With r2SCAN+rVV10, we obtain for La₃BeCl₃ in Pm-3m a net spin moment of 0.00 μ_B/atom. Calculations on CsLiTlVO₄ in Cmc2₁ with r2SCAN+rVV10 yield a net spin moment of 0.00 μ_B/atom. With HSE06+D3, we obtain for LaCuOSe in P4/nmm a net spin moment of 0.00 μ_B/atom. Calculations on KTlSe in P213 with r2SCAN yield a net spin moment of 0.00 μ_B/atom. Calculations on Th₂CN in R-3m with r2SCAN yield a net spin moment of 0.00 μ_B/atom. With r2SCAN, we obtain for LuAlCO in P6₃mc a net spin moment of 0.00 μ_B/atom. Calculations on NaCu₄P₂ in P4₂/mnm with r2SCAN yield a net spin moment of 0.00 μ_B/atom. Calculations on chalcopyrite ZnSiSb₂ with r2SCAN yield a net spin moment of 0.00 μ_B/atom. With r2SCAN, we obtain for Ba₂SrSc₂O₆ in I4/mmm a net spin moment of 0.00 μ_B/atom. Calculations on ZrRuSb in F-43m with r2SCAN yield a net spin moment of 0.00 μ_B/atom. Calculations on PaSb₂ in P4/nmm with r2SCAN+rVV10 yield a net spin moment of 0.00 μ_B/atom. Calculations on Sr₃Pd₃CdAs₄ in Pmmm with r2SCAN yield a net spin moment of 0.00 μ_B/atom.